{"compound": "V3Ti2Si4", "space_group": "P2_1/c, No. 14", "system": "(010) surface, film thickness 6.4 Å", "method": "HSE", "calculated bandgap energy [eV]": 0.00}